Simulation summary

a mean-field microkinetic model on rev-vdW-DF2 (worse than guessing on published processes) predicts that three-step thermal ALD of Ru on the Ru(0001) surface with sequential Ru(CO)5, O3 and H2 exposures (doses: 10 Pa for 2 s then 100 Pa for 10 s then 100 Pa for 10 s, with 5 s purges) (remark: this model missed its lab check; the model has no sink for the precursor's carbon, so any that stays limits growth; unlimited, CVD-like growth from an endless supply of gas) has a net Ru gain per ALD cycle at a substrate temperature of 100 °C of 5.2 atoms/nm² and a net Ru gain per ALD cycle at a substrate temperature of 200 °C of 2000 atoms/nm².